formula	symmetry	case	functional	remark	volume [Å³ per atom]
InAlPb2	P4/mmm, tetragonal	-	DFT-HSE06	doubtful: it relaxed to a cell whose proportions differ from the given one's by over 8%	27
MgTl2SiTe4	I-42m, tetragonal	uniaxial strain ∥ [100]: +1.5%	DFT-PBEsol	-	30
SrCa2SSe2	Immm, orthorhombic	-	SCAN+rVV10	-	26
CdZnSe2	R3m	-	vdW-DF2	-	28
MgYCu2	Fm-3m, cubic	-	HISS	-	19
WMoSi2	P4mm	-	AM05	-	14
RbLiMgTe2	I-4m2, tetragonal	-	PET-OMAD-S (machine-learned potential)	-	31
CsScSe2	C2/c, monoclinic	-	PET-OMAD-S (machine-learned potential)	-	37